Simulation summary

CaMn$_2$C$_2$ (space group I4/mmm, No. 139)
functional: r2SCAN
imaginary dielectric function ε$_2$ (interband only) at 3 eV: 6.4
imaginary dielectric function ε$_2$ (interband only) at 5 eV: 8.8